Computed values

- amorphous Al2O3 with 7.2 OH per nm², reaction O-H* + AlMe3 → O-AlMe2* + CH4 (AlMe3 = trimethylaluminium) at a full inhibitor layer of bis(dimethylamino)dimethylsilane (bound by SiMe2(NMe2)2 + H* → SiC4H12N* + C2H7N; 1.8 per nm²), less one molecule per cell,, 1.11 nm² cell, gas at 10 Pa: transition-state theory on HSE06-D3(BJ)//r2SCAN+rVV10 (remark: not checked against measurements; one patch of a glass that a learned potential made; the slab has a lower form; with estimated vibrations) Arrhenius activation energy of the reaction from the adsorbed state (250 °C) 0.83 eV, log10 of the rate constant of the reaction from the adsorbed state in s⁻¹ (250 °C) 5.2, log10 of the reverse rate constant in s⁻¹ (250 °C) -7.8, Arrhenius activation energy of desorption of the gaseous product (250 °C) 0.18 eV, log10 of the rate constant of desorption of the gaseous product in s⁻¹ (250 °C) 11.4, log10 of the reaction probability per collision (250 °C) 0.0
- a-SiO2 (4.1 OH/nm²) after the reaction O-H* + Mo(NtBu)2(NMe2)2 → O-Mo(NtBu)2(NMe2)* + HNMe2, reaction Mo(NtBu)2(NMe2)* + H2 → MoH(NtBu)2* + HNMe2, 1.45 nm² cell, gas at 10 Pa: transition-state theory on r2SCAN+rVV10 (remark: not checked against measurements; one patch of a glass that a learned potential made; the slab has a lower form) Arrhenius activation energy of the reaction from the adsorbed state (250 °C) 1.20 eV, log10 of the prefactor of the reaction from the adsorbed state in s⁻¹ (250 °C) 10.2, log10 of the rate constant of the reaction from the adsorbed state in s⁻¹ (250 °C) -1.4, log10 of the reverse rate constant in s⁻¹ (250 °C) 2.2, Arrhenius activation energy of desorption of the gaseous product (250 °C) 0.90 eV, log10 of the prefactor of desorption of the gaseous product in s⁻¹ (250 °C) 17.4
- amorphous Si3N4 with 4.3 NH2 and 4.3 NH per 100 Å² of surface, reaction Ge2H6 → Ge2H5* + H* (with the H going to the surface's N, opening one of the surface's Si-N bonds), 1.16 nm² cell, gas at 10 Pa: transition-state theory on r2SCAN+rVV10 (remark: this method missed its lab check on sticking probabilities; its edge-sharing tetrahedra may be unusually reactive; one patch of a glass that a learned potential made; the slab has a lower form; with estimated vibrations) Arrhenius activation energy of the reaction from the adsorbed state (250 °C) 0.77 eV, log10 of the prefactor of the reaction from the adsorbed state in s⁻¹ (250 °C) 12.8, log10 of the rate constant of the reaction from the adsorbed state in s⁻¹ (250 °C) 5.4, log10 of the reverse rate constant in s⁻¹ (250 °C) 9.4, log10 of the forward rate per site in s⁻¹, ignoring the reverse reaction (250 °C) -2.6
- hydroxylated monoclinic ZrO2 (-111) surface with a bridging OH density of 4.5 nm⁻², reaction Mo(PhEt)2 → Mo(PhEt)* + PhEt (Mo(PhEt)2 = bis(ethylbenzene)molybdenum), 1.33 nm² cell, gas at 10 Pa: transition-state theory on rev-vdW-DF2//r2SCAN+rVV10 (remark: this method missed its lab check on sticking probabilities; a higher saddle may lie on the way; a lower path may exist; an upper limit) Arrhenius activation energy of the reaction from the adsorbed state (250 °C) 1.82 eV, log10 of the rate constant of the reaction from the adsorbed state in s⁻¹ (250 °C) -3.9, log10 of the reaction probability per collision (250 °C) -14.8
- bare Cu(111) slab, reaction [C4H9S]* + MoO2Cl2 → Cl* + [C4H9S]MoO2Cl at a full inhibitor layer of butanethiol (bound by BuSH → C4H9S* + ½ H2; 6.1 per nm²), less one molecule per cell,, 1.48 nm² cell, gas at 10 Pa: transition-state theory on rev-vdW-DF2//r2SCAN+rVV10 (remark: not checked against measurements; from a constrained structure, not a true saddle; the top may be a constrained point on the way into the layer; with estimated vibrations) Arrhenius activation energy of the reaction from the adsorbed state (400 °C) 0.44 eV, log10 of the rate constant of the reaction from the adsorbed state in s⁻¹ (400 °C) 9.1, log10 of the reverse rate constant in s⁻¹ (400 °C) 10.7, log10 of the reaction probability per collision (400 °C) -2.7
- clean TiN(100), reaction MoOF4 → MoOF3* + F* at a full inhibitor layer of butanethiol (bound by BuSH → C4H9S* + ½ H2; 5.6 per nm²), less one molecule per cell,, 1.78 nm² cell, gas at 10 Pa: transition-state theory on optB88-vdW//r2SCAN+rVV10 (remark: not checked against measurements; from a constrained structure, not a true saddle; the adsorbed precursor is ionized, so this holds only at about one per cell; the inhibitors move aside, over an unknown barrier; the reference layer relaxed to a lower form; the top may be a constrained point on the way into the layer; with estimated vibrations) Arrhenius activation energy of the reaction from the adsorbed state (400 °C) 0.11 eV, log10 of the rate constant of the reaction from the adsorbed state in s⁻¹ (400 °C) 11.4, log10 of the forward rate per site in s⁻¹, ignoring the reverse reaction (400 °C) 4.1
- bare Ru(0001) slab, reaction HfCl4 → HfCl3* + Cl* at a full inhibitor layer of butylphosphonic acid (bound by BuPO3H2 → PC4H10O3* + ½ H2; 5.7 per nm²), less one molecule per cell,, 1.57 nm² cell, gas at 10 Pa: transition-state theory on optB88-vdW//r2SCAN+rVV10 (remark: not checked against measurements; from a constrained structure, not a true saddle; the inhibitors move aside, over an unknown barrier; the reference layer relaxed to a lower form; the top may be a constrained point on the way into the layer; with estimated vibrations) Arrhenius activation energy of the reaction from the adsorbed state (250 °C) 1.93 eV, log10 of the rate constant of the reaction from the adsorbed state in s⁻¹ (250 °C) -5.7, log10 of the reverse rate constant in s⁻¹ (250 °C) -15.2, log10 of the reaction probability per collision (250 °C) -18.7
- OH-terminated amorphous TiO2 (4.1 OH nm⁻²), reaction O-H* + Ru(tmm)(CO)3 → O-Ru(CO)3(tmm·H)* (Ru(tmm)(CO)3 = tricarbonyl(trimethylenemethane)ruthenium) at a full inhibitor layer of pyridine (bound by pyridine + H* → C5H6N*; 1.4 per nm²), less one molecule per cell,, 1.46 nm² cell, gas at 10 Pa: transition-state theory on r2SCAN+rVV10 (remark: not checked against measurements; one patch of a glass that a learned potential made; with estimated vibrations) Arrhenius activation energy of the reaction from the adsorbed state (250 °C) 0.86 eV, log10 of the prefactor of the reaction from the adsorbed state in s⁻¹ (250 °C) 12.7, log10 of the rate constant of the reaction from the adsorbed state in s⁻¹ (250 °C) 4.4, log10 of the reverse rate constant in s⁻¹ (250 °C) 2.4, log10 of the forward rate per site in s⁻¹, ignoring the reverse reaction (250 °C) -3.4
- a-MoO3 with 4.1 OH/nm² (Mo native oxide model), reaction MoCp2H2 → MoH(C5H5)2* + H* (MoCp2H2 = bis(cyclopentadienyl)dihydridomolybdenum), 1.46 nm² cell, gas at 10 Pa: transition-state theory on optB88-vdW//r2SCAN+rVV10 (remark: r2SCAN+rVV10 missed its lab check on sticking probabilities; one patch of a glass that a learned potential made; the path was followed in a higher electronic state; with estimated vibrations) Arrhenius activation energy of the reaction from the adsorbed state (250 °C) 1.00 eV, log10 of the rate constant of the reaction from the adsorbed state in s⁻¹ (250 °C) 4.2, log10 of the reverse rate constant in s⁻¹ (250 °C) 12.3, log10 of the forward rate per site in s⁻¹, ignoring the reverse reaction (250 °C) 3.9
- a-WO3 with 4.1 OH/nm² (W native oxide model), reaction O-H* + MoO2Cl2 → O-MoO2Cl* + HCl at a full inhibitor layer of ethanol (bound by EtOH + OH* → C2H5O* + H2O; 3.4 per nm²), less one molecule per cell,, 1.46 nm² cell, gas at 10 Pa: transition-state theory on HSE06-D3(BJ)//r2SCAN+rVV10 (remark: not checked against measurements; from a constrained structure, not a true saddle; one patch of a glass that a learned potential made; with estimated vibrations) Arrhenius activation energy of the reaction from the adsorbed state (400 °C) 0.89 eV, log10 of the rate constant of the reaction from the adsorbed state in s⁻¹ (400 °C) 6.6, log10 of the reverse rate constant in s⁻¹ (400 °C) 8.2, log10 of the reaction probability per collision (400 °C) -5.2
- bare Pt(111), reaction AcOH → OAc* + H* (by O-H scission; AcOH = acetic acid), 1.07 nm² cell, gas at 10 Pa: transition-state theory on r2SCAN+rVV10 (remark: this method missed its lab check on sticking probabilities; its electronic state is in doubt) Arrhenius activation energy of the reaction from the adsorbed state (250 °C) 0.47 eV, log10 of the prefactor of the reaction from the adsorbed state in s⁻¹ (250 °C) 12.4, log10 of the rate constant of the reaction from the adsorbed state in s⁻¹ (250 °C) 7.9, log10 of the reverse rate constant in s⁻¹ (250 °C) 7.0, log10 of the reaction probability per collision (250 °C) -0.9
- amorphous HfO2 with 6.7 OH per nm², reaction O-H* + AlMe3 → O-AlMe2* + CH4 (AlMe3 = trimethylaluminium), 1.19 nm² cell, gas at 10 Pa: transition-state theory on ωB97M-V//r2SCAN+rVV10 (remark: r2SCAN+rVV10 missed its lab check on sticking probabilities; one patch of a glass that a learned potential made) Arrhenius activation energy of the reaction from the adsorbed state (250 °C) 0.52 eV, log10 of the rate constant of the reaction from the adsorbed state in s⁻¹ (250 °C) 8.1, log10 of the reverse rate constant in s⁻¹ (250 °C) -8.9, log10 of the reaction probability per collision (250 °C) 0.0
- bare W(110) slab, reaction Ru(EtCp)2 → C14H17Ru* + H* (by C-H scission; Ru(EtCp)2 = bis(ethylcyclopentadienyl)ruthenium) at a full inhibitor layer of butanal (bound by butanal → C4H7O* + ½ H2; 4.0 per nm²), 1.48 nm² cell, gas at 10 Pa: transition-state theory on optB88-vdW//r2SCAN+rVV10 (remark: not checked against measurements; with estimated vibrations) Arrhenius activation energy of the reaction from the adsorbed state (250 °C) 2.04 eV, log10 of the rate constant of the reaction from the adsorbed state in s⁻¹ (250 °C) -7.0, log10 of the reverse rate constant in s⁻¹ (250 °C) 6.5, log10 of the reaction probability per collision (250 °C) -17.9
- clean C54-TiSi2(001) surface, reaction [C4H10O3P]* + Ru(tmm)(CO)3 → [C4H10O3P]Ru(tmm)(CO)2* + CO (Ru(tmm)(CO)3 = tricarbonyl(trimethylenemethane)ruthenium) at a full inhibitor layer of butylphosphonic acid (bound by BuPO3H2 → PC4H10O3* + H*; 3.8 per nm²), less one molecule per cell,, 1.57 nm² cell, gas at 10 Pa: transition-state theory on r2SCAN+rVV10 (remark: not checked against measurements; an unconfirmed saddle; the slab has a lower form; with estimated vibrations) Arrhenius activation energy of the reaction from the adsorbed state (250 °C) 1.77 eV, log10 of the prefactor of the reaction from the adsorbed state in s⁻¹ (250 °C) 11.4, log10 of the rate constant of the reaction from the adsorbed state in s⁻¹ (250 °C) -5.6, log10 of the reverse rate constant in s⁻¹ (250 °C) 8.1, log10 of the reaction probability per collision (250 °C) -17.6
- Cu2O(100) with 5.6 bridging OH per nm² (a model of copper's native oxide), reaction O-H* + HfCl4 → O-HfCl3* + HCl, 1.43 nm² cell, gas at 10 Pa: transition-state theory on rev-vdW-DF2//r2SCAN+rVV10 (remark: this method missed its lab check on sticking probabilities; with estimated vibrations) Arrhenius activation energy of the reaction from the adsorbed state (250 °C) 0.76 eV, log10 of the rate constant of the reaction from the adsorbed state in s⁻¹ (250 °C) 5.8, log10 of the reverse rate constant in s⁻¹ (250 °C) 12.6, log10 of the reaction probability per collision (250 °C) -0.1
- Si(100)-(2×1) surface with one OH and one H per dimer and all OH groups aligned on one side of the row, reaction O-H* + HfCl4 → O-HfCl3* + HCl, 1.18 nm² cell, gas at 10 Pa: transition-state theory on rev-vdW-DF2//r2SCAN+rVV10 (remark: this method missed its lab check on sticking probabilities) Arrhenius activation energy of the reaction from the adsorbed state (250 °C) 0.50 eV, log10 of the rate constant of the reaction from the adsorbed state in s⁻¹ (250 °C) 7.7, log10 of the reverse rate constant in s⁻¹ (250 °C) 11.4, log10 of the reaction probability per collision (250 °C) -0.9